DFT results

Bi8Se5Cl (R-3m, No. 166), far pair; GAM; calculated gap between filled and empty levels 0.000 eV
BaV2F6 (P-31m); DFT (r2SCAN) (remark: not the ground state); largest spin moment on one atom 2.437 μB
CuInSn(110) (F-43m, No. 216), 17.8 Å film; PET-OMAD-S (machine-learned potential); surface energy 0.67 J/m²
Sn2Se3 (Cc, No. 9), V_Se× (site 2 of 3), 30-atom cell, Se-rich; DFT-LDA (remark: doubtful: it includes the strain energy of another functional's geometry); formation energy 0.93 eV